Calculated properties

crystal & system & theory & remark & result \\
\hline
amorphous SiO$_2$ with 4.1 OH/nm² & inhibitor layer of acetic acid (bound by AcOH + OH* → C2H3O2* + H2O), 1.45 nm² supercell & optB88-vdW//r2SCAN+rVV10 & r2SCAN+rVV10 missed its lab check on layers' densities and losses; one patch of a glass that a learned potential made; the slab has a lower form & ΔE per molecule added, θ = 0 → 0.7 nm⁻² -0.20 eV; ΔE per molecule added, θ = 0.7 → 1.4 nm⁻² 0.13 eV; ΔE per molecule added, θ = 1.4 → 2.1 nm⁻² -0.04 eV; ΔE per molecule added, θ = 2.1 → 2.8 nm⁻² 0.15 eV; ΔE per molecule added, θ = 2.8 → 3.4 nm⁻² 0.04 eV; ΔE per molecule added, θ = 3.4 → 4.1 nm⁻² 0.46 eV \\
low-density amorphous structure of InGaZnO$_4$ at 5.24 grams per cubic centimetre & O atom (bonded to 2 In and 2 Zn; 3.37 Å from the defect) at interstitial H (charge +1; as a hydroxyl; nearest metals Zn at 2.5 Å, Zn at 2.6 Å, Zn at 2.6 Å, In at 2.7 Å and In at 3.2 Å) & DFT-r2SCAN & such values missed their lab check; a learned potential made the glass; includes a lasting rearrangement of the glass & oxygen-17 quadrupolar coupling C_Q -1.65 MHz; η (EFG) 0.65 \\